Computed values

r²SCAN+D3(BJ) run on V2Nb2CN3 (space group P3m1, trigonal), (11-20) facet, 7.2-Å-thick slab (remark: doubtful: it includes the strain energy of another functional's geometry) finished: surface energy = 3.17 J m-2
r2SCAN meta-GGA run on K2BC3N3 (space group Fdd2, orthorhombic), (010) facet, 10.0-Å-thick slab finished: VBM depth below vacuum = 3.88 eV
r2SCAN meta-GGA run on ordered In0.8Ga0.2P0.8As0.2 (space group I-4m2, tetragonal), neutral V_In defect (next to 4 P), relative to the pure elements, supercell of 30 atoms finished: formation energy E_f = 4.66 eV
DFT (PBEsol) run on CoSrNa2O4 (space group I-4, tetragonal), (100) facet, 11.4-Å-thick slab finished: VBM depth below vacuum = 4.84 eV
vdW-DF2 run on Si5C (space group P2/m), Ga substituting for Si (site 3 of 5), 1 in 20 finished: DOS near EF (about ±0.4 eV) = 0.150 states/eV per atom
SCAN+rVV10 run on ordered AgAlS0.5Se1.5 (space group C2, monoclinic), Te_S defect, on 1 of 4 sublattice sites (remark: doubtful: it includes the strain energy of another functional's geometry) finished: ΔE_sub = 1.35 eV
rMS-RPBEl run on ordered Sb2S1.5Te1.5 (space group P2/m, monoclinic), 2D sheet, 3-layer-thick film finished: VBM depth below vacuum = 4.73 eV
HSE12s run on BaCaAg2Zn2 (space group C2/m) finished: DOS near EF (about ±0.4 eV) = 0.568 states/eV per atom
DFT (PBEsol) run on SrCa8Bi6 (space group R-3), (0001) surface, 14.5 Å film finished: CBM depth below vacuum = 2.55 eV
r²SCAN+rVV10 run on CoCu2Br4 (space group I-42m, tetragonal), (101) facet, 9.9-Å-thick slab finished: computed bandgap energy = 1.15 eV
r²SCAN+D3(BJ) run on 1T-VS2, Ti_V defect, on 1 of 9 sublattice sites finished: a = 3.259 Å, c = 5.718 Å, average distance from the impurity site to the 6 nearest atoms = 2.386 Å, lattice volume change on a per-atom basis = 1.057 %
r²SCAN+SOC run on Sc4InBiN2 (space group P-6m2), (11-20) surface, 6.6 Å film (remark: doubtful: it includes the strain energy of another functional's geometry) finished: surface energy = 1.21 J m-2
r²SCAN+rVV10 run on Ga2BaO4 (space group Ama2, orthorhombic), neutral V_Ba defect, periodic cell with 42 atoms finished: total spin magnetic moment of the cell = 2 μB, largest on-site spin moment = 0.716 μB
DFT-LDA run on La2IrRh2Hg (space group C2/m) (remark: doubtful: it includes the strain energy of another functional's geometry) finished: E_f = -0.54 eV per atom
r2SCAN meta-GGA run on Al3PdAg (space group P3m1, trigonal) finished: D_calc = 5.870 g cm⁻³, mean nearest-neighbour distance = 2.529 Å, average distance from Ag to its 11 nearest neighbors = 2.765 Å, average distance from Pd to its 11 nearest neighbors = 2.709 Å
PET-OMat-S (machine-learned potential) run on In3HfTi12 (space group Imm2, orthorhombic) finished: average volume per atom = 18.4 Å3/atom